compound; symmetry; functional; result
Sc₃SiN; Pm-3m; r²SCAN; "shortest Sc–N bond length 2.17 angstrom; shortest Sc–Si bond length 3.06 angstrom"
TlIn₂VCl₆; P2₁/c; r2SCAN+U+rVV10; "shortest V–Cl bond length 2.39 angstrom; shortest In–Cl bond length 2.97 angstrom; shortest Tl–Cl bond length 3.11 angstrom"
AcH₂At; P-3m1; r2SCAN+rVV10; "shortest Ac–H bond length 2.49 angstrom; shortest H–At bond length 3.44 angstrom"
La₃IrAl₃Sn₂; P-62m; r²SCAN; "nearest-neighbour Al–Al distance 2.75 angstrom; shortest Ir–Al bond length 2.75 angstrom; shortest La–Ir bond length 2.98 angstrom; shortest Al–Sn bond length 3.10 angstrom"
ordered Ta₀.₅Nb₂.₅Ir; P-4m2; r²SCAN; "nearest-neighbour Nb–Nb distance 2.56 angstrom; shortest Ta–Nb bond length 2.58 angstrom; shortest Ta–Ir bond length 2.87 angstrom"
perovskite-type LuRh₃B; -; r²SCAN; "shortest Rh–B bond length 2.07 angstrom; shortest Lu–Rh bond length 2.93 angstrom"
RbMgAlCl6; P-31c; r2SCAN+rVV10; "shortest Al–Cl bond length 2.33 angstrom; shortest Mg–Cl bond length 2.49 angstrom; shortest Rb–Cl bond length 3.23 angstrom"
LiAgRhF₅; C2/c; r²SCAN; "shortest Li–F bond length 1.85 angstrom; shortest Rh–F bond length 1.98 angstrom; shortest Ag–F bond length 2.40 angstrom"